| crystal | symmetry | case | theory | nearest-neighbour distance d_NN of Ni (neighbour: F), charge +3 [Å] | nearest-neighbour distance d_NN of Ni (neighbour: F), charge +2 [Å] | nearest-neighbour distance d_NN of Ni (neighbour: F), charge +1 [Å] | nearest-neighbour distance d_NN of Ni (neighbour: F), charge 0 [Å] | nearest-neighbour distance d_NN of Ni (neighbour: Ca), charge -2 [Å] |
|---|---|---|---|---|---|---|---|---|
| calcium fluoride | Fm-3m, No. 225 | interstitial Ni atom | HSE06 | 2.05 | 2.06 | 2.12 | 1.80 | 2.32 |